First-principles data

1. Ti3NbO8 (space group P2/m, no. 10), (100) biaxial strain, ε = -1.5%: GFN1-xTB (tight binding) density of states within about 0.4 eV of the Fermi level 0.334 states/eV per atom, energy relative to the unstrained cell 3.037 meV/atom, mean in-plane stress, positive in tension -3.556 GPa
2. NaLiTiCoO4 (space group Cm), +3% shear strain between [001] and [010]: PBE largest spin moment on one atom 2.538 μB, energy relative to the unstrained cell 0.707 meV/atom, shear stress 1.465 GPa
3. La2AgGa (space group P4/mmm, no. 123), under 6 GPa: PBEsol density of states within about 0.2 eV of the Fermi level 0.848 states/eV per atom
4. Zr3Ag4Ge2 (space group P-62m, no. 189), (0001) biaxial strain, ε = -1%: rVV10 density of states within about 0.2 eV of the Fermi level 0.444 states/eV per atom
5. In2SeS (space group Pm), Pm order with 50% unlike pairs: PBE+D3(BJ) volume 28 Å³ per atom
6. ordered MoS1.5Se0.5, freestanding sheet, biaxial in-plane strain ε = -1.2%: LDA (remark: doubtful) ionization energy 6.2 eV
7. Pb2AsF (space group Pmmn, no. 59): rev-vdW-DF2 density 8.338 g/cm³, mean distance to the nearest neighbour 2.684 Å, lattice constant a 4.145 Å, lattice constant b 4.858 Å, lattice constant c 10.05 Å, mean distance from the Pb site to its first shell of neighbours 2.843 Å
8. ordered Hf0.75Zr0.25O2 (space group Amm2, no. 38), +0.8% [100] uniaxial strain: PET-OMat-S (machine-learned potential) energy relative to the unstrained cell 0.476 meV/atom, uniaxial stress, positive in tension 1.739 GPa
9. 2H-SnS2 (space group P-3m1): GW (G0W0@PBE) computed band gap 2.1 eV; vs measured: band gap 2.2 eV (2H, indirect)
10. Mn2AsCl (space group P-6m2, no. 187): PBE formation energy -0.2 eV per atom
11. FeCoPtNi5 (space group P4/mmm): PBEsol density of states within about 0.2 eV of the Fermi level 1.183 states/eV per atom, spin polarisation near the Fermi level -69.36 %, largest spin moment on one atom 2.827 μB
12. ordered Sn0.5Ge0.5C2 (space group P3m1, no. 156): PBEsol formation energy 1.2 eV per atom